First-principles data

Crystal, Space group, Method, DMC cohesive energy [eV per atom]
MgB4, Pnma, diffusion Monte Carlo on cohesion (with LDA's fixed nodes), 5.29